Calculated properties

r2SCAN with HSE06 band edges gives bismuth on the aluminum site in cubic InAl<sub>3</sub>P<sub>4</sub> (space group P-43m) (atomically ordered alloy, growth limit most favourable to defect formation, bismuth and aluminum chemical potentials of 0 and -1.49 eV, respectively, measured from the elements) (remark: not checked against measurements) a formation energy in the +2 charge state with the Fermi level at the valence band maximum of -0.07 eV, a formation energy in the +1 charge state with the Fermi level at the valence band maximum of 0.47 eV, a formation energy in the 0 charge state with the Fermi level at the valence band maximum of 1.63 eV, a formation energy in the -1 charge state with the Fermi level at the valence band maximum of 4.21 eV, a formation energy in the -2 charge state with the Fermi level at the valence band maximum of 6.84 eV and a formation energy with the Fermi level at midgap of 1.63 eV. r2SCAN+rVV10 with HSE06 band edges + a hydrogenic model with r2SCAN's band mass gives bismuth on the sulfur site in B1 lead(II) sulfide (at the chemical-potential limit giving the lowest formation energy, Δμ(Bi) = 0 eV, Δμ(S) = -1.34 eV (elemental references)) (remark: not checked against measurements) a formation energy in the 0 charge state with the Fermi level at the valence band maximum of 1.49 eV.